* CdZn4Se5 (space group R3m): r2SCAN+D3(BJ) cell volume per atom 23 Å^3/atom
* K2FeGeTe4 (space group I-42m): DFT (PBEsol) cell volume per atom 31 Å^3/atom
* orthorhombic OsSb4 (space group C222_1): TPSS cell volume per atom 26 Å^3/atom
* β-yttrium disilicate (space group C2/m): DFT (PBEsol) compression modulus 145 GPa [measured: Y2Si2O7 (γ, P21/c): bulk modulus = 112 GPa (ceramic)]